Computed values

free-standing (001) slab of monoclinic (P21/c) ZrO2 with 6 cation layers, surface loading of 2 H2O for every 27 Å² of each face; PBEsol on r²SCAN+rVV10 geometries (remark: not checked against measurements; sensitive to the arrangement of H); vacuum-level difference ΔE_vac between the two sides (absolute value) 0.01 eV
a free-standing (110) film of 6 cation layers cut from tetragonal (P42/nmc) Hf0.5Zr0.5O2, indexed on a 3.6 × 3.6 × 5.2 Å cell, Hf and Zr in alternate planes, with 1 × (O replaced by NH) on each face per 26 Å² cell; LDA on r²SCAN+rVV10 geometries (remark: not checked against measurements; it may have no barrier to the lower form; sensitive to the arrangement of H; only metastable); vacuum-level difference ΔE_vac between the two sides (absolute value) 0.01 eV
freestanding (010)-oriented HfO2 thin film 6 cation layers thick, cut from the ferroelectric orthorhombic Pca2_1 phase, polar axis: c, adsorbed NH3: 2 per face, cell area: 26 Å²; LDA on r²SCAN+rVV10 geometries (remark: not checked against measurements; sensitive to the arrangement of H); vacuum-level difference ΔE_vac between the two sides (absolute value) 0.01 eV
unsupported 6-cation-layer slab model of the brookite TiO2 (100) surface, reference cell for hkl: 9.2 × 5.4 × 5.1 Å, adsorbate loading per face: 3 H2O per 28 Å²; r²SCAN+rVV10 (remark: not checked against measurements; some molecules are loosely bound and turn easily; sensitive to the arrangement of H); vacuum-level difference ΔE_vac between the two sides (absolute value) 0.02 eV; IE shift vs. bare film (from bulk E_v, avg. of both faces) -1.16 eV